DFT results

Crystal & Symmetry & Theory & Unscreened free-carrier plasma energy ħω_p [eV] & Smallest principal value of unscreened ħω_p [eV] & Energy of the lowest-lying plasmon [eV] & Solar absorptance at zero transmittance [%] & Visible light transmittance of a 10 nm film [%] & Width of the hyperbolic frequency range [eV] \\
\hline
YZn5 & P6/mmm & r2SCAN meta-GGA & 5.37 & 5.11 & 11.63 & 41 & 19 & 0.00 \\